When the (001) surface plane of AgNO₃ in No. 18 (15.3 Å thick film) is calculated with HSEsol, the theoretical band gap is 3.9 eV.

We ran SCAN+rVV10 on a (110) film of MgZrAg (about 12 Å thick (on the ordered crystal's own axes)) and found that its theoretical band gap is 0.0 eV.

When In₂Mg₄AsPN₈ in No. 6 is calculated with r2SCAN, the theoretical band gap is 2.2 eV.

We ran GLLB-SC on Pd₃Ti₂ZrGeSi₂ in No. 8 and found that its theoretical band gap is 0.9 eV.

When the (110) surface plane of Pd₅Hf₃ in No. 123 (4.8 Å thick film) is calculated with HSE06, the theoretical band gap is 0.0 eV.

We ran rev-vdW-DF2 on the (010) surface plane of PtCaSi in No. 62 (6.5 Å thick film) and found that its theoretical band gap is 0.0 eV.

We ran HISS on Fe2Co3Pd3 in P-1 and found that its theoretical band gap is 0.0 eV.

When Al₂NiIr₂Zr₃Mg in No. 38 is calculated with PBEsol+DMFT, the theoretical band gap is 0.0 eV.

We ran HSE06 on YMoN3 in P21/m and found that its theoretical band gap is 2.3 eV.

When NdTe₂ in No. 129 is calculated with rMS-RPBEl, the theoretical band gap is 0.0 eV. In the lab, NdTe2 (P4/nmm) shows a band gap of 0.48 eV.

When the (001) surface plane of pyrite-type GeN₂ (7.0 Å thick film) is calculated with HSE06, the theoretical band gap is 2.2 eV.

We ran vdW-DF3-opt2 on the (100) surface plane of ZnCaSrAs₂ in No. 36 (8.5 Å thick film) and found that its theoretical band gap is 0.5 eV.